| Crystal | Symmetry | System | Theory | Remark | Result |
|---|---|---|---|---|---|
| Mo2C | #60 | Au_C | r²SCAN | not checked against measurements | heat of solution of gold (references: bulk Au, diamond-phase carbon) 6.77 eV |
| zircon-type HfSiO4 | - | Y_Hf-P_Si associate, ground-state structure at each charge state q | DD-r²SCAN | not checked against measurements | defect relaxation volume in charge state +1 at EF = E_VBM 8.1 Å³; relaxation volume for q = +1, EF at the CBM 12.0 Å³ |
| cubic In2O3 | - | Rh_In, In site type: 6 × O at mean 2.18 Å, spin polarization 1 μB at q = +1 and 0 μB at q = 0 | r²SCAN + one-dimensional multiphonon theory with HSE06 coupling | other routes probably dominate; such values missed their lab check badly, and real capture can be far faster | electron trapping cross-section at room temperature, direct multiphonon mechanism, trap charge +1 before capture 6.7e-16 cm² |
| the reaction AlH3(N(CH3)3)* → AlH2(N(CH3)3)* + H* on Al/Ni-terminated NiAl(110) precovered with 3.7 (Cp) per nm² | - | 1.64 nm² cell | harmonic transition-state theory on rev-vdW-DF2 | this method missed its lab check on clean surfaces' barriers; the layer rearranges into a higher form than its reference, and a lower one may exist; may be too fast, as any rise to the separated fragments isn't counted | log10 kf(200 °C) in s⁻¹ 12.4; log10 kf(300 °C) in s⁻¹ 12.5; log10 kf(400 °C) in s⁻¹ 12.6; log10 of the reactive sticking probability at 300 °C, assuming no blocking by the layer 0.0 |
| reaction 3 MoO2Br2(g) + 4 SiH4(g) → Mo(s) + 2 MoOBr3(g) + 4 SiO(g) + 8 H2(g) | - | - | ωB97M-V with measured sublimation enthalpies | this method missed its lab check | reaction enthalpy at 298 K 3.16 eV |
| SiO2 (amorphous, Si-CH3 coverage 4.1 nm⁻²) | - | N atom (in NH; bonded to H, and to C and Si of the surface) of reacted atomic N (turned into CH3N (with CH3 from the slab, on Si)), coverage 0.69 × 10¹⁴ cm⁻² | r²SCAN ΔSCF on r²SCAN+rVV10 geometries | its lab check passed, but had no case like this; one small patch, and a learned potential made the glass; other products may be lower | BE(N 1s) relative to E_vac of the surface prior to adsorption (single-line experimental calibration) 404.17 eV |
| an O vacancy holding one H in amorphous In-Sn-Zn oxide (In:Sn:Zn = 4:1:1) | - | mean over sites, Fermi level at the conduction band minimum, against ½O2 and ½H2 | HSE06 (relaxed in HSE06) | a learned potential made the glass; not checked against measurements; some of its traps are shallow in r2SCAN, and may ionise in a larger cell; at some sites another trap is over 1 eV lower | E_f (q = -1) 4.66 eV |
| amorphous Ga-Zn oxide (Ga:Zn = 1:2) | - | Ga atom (bonded to 4 O; 3.79 Å from the defect) at interstitial H (charge +1; as a hydroxyl; nearest metals Zn at 2.3 Å, Zn at 2.4 Å, Ga at 2.5 Å, Zn at 2.8 Å and Zn at 3.0 Å) | LAK on r²SCAN geometries | such values missed their lab check; a learned potential made the glass | C_Q(⁷¹Ga) 22.9 MHz |